Calculated properties

According to BEEF-vdW, Zn3Pd5 (Cmmm) has a D(E) averaged from about 0.4 eV below to about 0.4 eV above E_F of 0.371 states/eV per atom.